crystal; space group; system; theory; remark; result; measured
Ag5Sn; R32; -; PBEsol; -; "lowest optical-branch frequency at the BZ center (negative for an imaginary mode) 70.73 cm⁻¹; ρph(300 K) in the ab plane 9.259 μΩ cm; phonon-limited resistivity along the c axis at 300 K 8.578 μΩ cm; λe-ph 0.303; electronic mean free path ℓ at 300 K 15.43 nm"; -
KGaC2O6; R-3; on the lattice of KAlC2O6; r2SCAN; -; "lowest optical-branch frequency at the BZ center (negative for an imaginary mode) 129.6 cm⁻¹; mean electronic dielectric constant ε∞ 2.667; direction-averaged n(0) 1.633; optical anisotropy Δn (ne − no) -0.210"; -
CsKBr2; R-3m; at 3 GPa; HSE12; -; lowest optical-branch frequency at the BZ center (negative for an imaginary mode) 76.89 cm⁻¹; -
Ti5Pd; Cmmm; +2% uniaxial strain along [100]; MEAM (force field); -; lowest optical-branch frequency at the BZ center (negative for an imaginary mode) 70.30 cm⁻¹; -
BaGeO3; R-3; -; PBEsol; -; "lowest optical-branch frequency at the BZ center (negative for an imaginary mode) 96.49 cm⁻¹; mean electronic dielectric constant ε∞ 4.221; direction-averaged n(0) 2.054; optical anisotropy Δn (ne − no) -0.063"; BaGeO3 (hexagonal): refractive index = 1.726 (at 589 nm, greatest principal value)
Rb2PdSSe; Imm2; -; r²SCAN+D3(BJ)-ATM; -; "lowest optical-branch frequency at the BZ center (negative for an imaginary mode) 58.63 cm⁻¹; mean electronic dielectric constant ε∞ 5.417; direction-averaged n(0) 2.327"; -
PdIr7Si4; I-42m; -; HSE06; -; lowest optical-branch frequency at the BZ center (negative for an imaginary mode) 87.97 cm⁻¹; -
Pb5C4Ge; I-4m2; -0.5% biaxial strain in the (001) plane; PET-OMat-S (machine-learned potential); -; lowest optical-branch frequency at the BZ center (negative for an imaginary mode) 32.36 cm⁻¹; -
Ca6HfO8; Fm-3m; -; MACE-MPA-0 (machine-learned potential); -; lowest optical-branch frequency at the BZ center (negative for an imaginary mode) 120.3 cm⁻¹; -
KNaRbIrH6; F-43m; -; HSE06; -; lowest optical-branch frequency at the BZ center (negative for an imaginary mode) -293.1 cm⁻¹; -
Ag2Ga2S3Te; C2; +0.75% biaxial strain in the (010) plane; revPBE0; -; lowest optical-branch frequency at the BZ center (negative for an imaginary mode) 34.75 cm⁻¹; -
Mg2HfO4; C2/m; -2.25% biaxial strain in the (100) plane, other dimensions held; r2SCAN; -; "lowest optical-branch frequency at the BZ center (negative for an imaginary mode) 157.7 cm⁻¹; mean electronic dielectric constant ε∞ 3.204; direction-averaged n(0) 1.790"; -
Al2In2NAsSb2; Fmm2; -; MACE-MPA-0 (machine-learned potential); doubtful: it relaxed to a cell whose proportions differ from the given one's by over 8%; lowest optical-branch frequency at the BZ center (negative for an imaginary mode) 53.32 cm⁻¹; -
Mg3ZnO4; C2/m; -; PBEsol; -; "lowest optical-branch frequency at the BZ center (negative for an imaginary mode) 152.5 cm⁻¹; isotropic average of the lattice thermal conductivity tensor at 300 K 13.66 W/m·K; average κL at 300 K (isotopically pure) 14.18 W/m·K"; -
C15 TiCo2; Fd-3m; +3.6% shear strain between [001] and [110]; PBEsol; -; lowest optical-branch frequency at the BZ center (negative for an imaginary mode) -49.16 cm⁻¹; -
KTlLi4Nb2S8; Pm; -; PBEsol; -; "lowest optical-branch frequency at the BZ center (negative for an imaginary mode) -25.54 cm⁻¹; mean electronic dielectric constant ε∞ 4.112; direction-averaged n(0) 2.028"; -
HfAlC2; P4/mmm; +2.4% uniaxial strain along [001]; HSE06; -; lowest optical-branch frequency at the BZ center (negative for an imaginary mode) 168.7 cm⁻¹; -
NaScBi2O6; R3; -3% biaxial strain in the (0001) plane; r2SCAN; -; "lowest optical-branch frequency at the BZ center (negative for an imaginary mode) 108.6 cm⁻¹; mean electronic dielectric constant ε∞ 5.564; direction-averaged n(0) 2.359"; -
CsCl-type RhIn; -; +1.6% biaxial strain in the (110) plane; LDA; -; lowest optical-branch frequency at the BZ center (negative for an imaginary mode) 158.7 cm⁻¹; -
ZrIn2Ga; I4/mmm; at 1 GPa; r2SCAN; -; lowest optical-branch frequency at the BZ center (negative for an imaginary mode) 88.59 cm⁻¹; -
ScAgCuIn; F-43m; -2% biaxial strain in the (001) plane; PET-OMat-S (machine-learned potential); -; lowest optical-branch frequency at the BZ center (negative for an imaginary mode) 101.1 cm⁻¹; -
PtCo2; Cmcm; -; EAM (force field); -; lowest optical-branch frequency at the BZ center (negative for an imaginary mode) 102.3 cm⁻¹; -
Ti5S2Se6Te2; P3m1; +1% biaxial strain in the (0001) plane; rVV10; -; lowest optical-branch frequency at the BZ center (negative for an imaginary mode) 15.44 cm⁻¹; -
InAl2P2As; P3m1; +3% biaxial strain in the (10-10) plane; r2SCAN; -; "lowest optical-branch frequency at the BZ center (negative for an imaginary mode) 63.04 cm⁻¹; isotropic average of the lattice thermal conductivity tensor at 300 K 21.98 W/m·K; κph(300 K) perpendicular to the c axis 26.69 W/m·K; c-axis κ_lat at 300 K 12.57 W/m·K; average κL at 300 K (isotopically pure) 22.01 W/m·K"; -